First-principles data

At the DFT (r2SCAN) level, Ta2W2Nb [No. 107] shows a lowest q = 0 optical phonon frequency ν_opt (minus sign if imaginary) of 73.54 1/cm.